Simulation summary

Sc3RhC4 in Immm, (100) surface
functional: r2SCAN
specific surface energy: 2.19 J/m^2

V4Al8BaO17 in P63/mmc
functional: r²SCAN+U
largest site-resolved magnetic moment: 2.10 μ_B
magnetisation μ0M: 0.00 T
E(lowest non-FM order) − E(FM): -462 meV per magnetic atom

Rh3ScO6 in R3
functional: r2SCAN
crystallographic density Dx: 6.87 g cm⁻³
decomposition energy ΔEd (compound minus competing phases): 29 meV per atom
cohesive energy per atom: 5.35 eV per atom

MoWTa3B5O20 in I41md
functional: HSE06
remark: the magnetic order is undecided
largest site-resolved magnetic moment: 0.56 μ_B
magnetisation μ0M: 0.00 T
E(lowest non-FM order) − E(FM): -39 meV per magnetic atom

Ra2SiO4 in C2/c
functional: r2SCAN
K0: 69 GPa

CrAuS2(11-20) slab in P63/mmc
functional: r2SCAN
specific surface energy: 0.78 J/m^2

Cr4BO8 in Pnma
functional: r²SCAN+U
K0: 221 GPa

ReSnCl6 in P-3
functional: HSE06
theoretical minimum direct band gap: 2.53 eV

Sc2HfNbSi2 in P-4m2
functional: r2SCAN
crystallographic density Dx: 5.96 g cm⁻³
decomposition energy ΔEd (compound minus competing phases): 78 meV per atom
cohesive energy per atom: 5.70 eV per atom
total density of states (TDOS) at EF: 0.59 per eV per atom

NbHf2O6 in P21/c
functional: r2SCAN
remark: the magnetic order is undecided
magnetic moment per atom: 0.11 μB per atom

Cr4Cd2TeS7(11-23) slab in R3m
functional: r2SCAN
remark: may be polar
specific surface energy: 0.76 J/m^2

Mo2AlFe5O12 in R3
functional: r²SCAN+U
enthalpy of formation: -1.91 eV per atom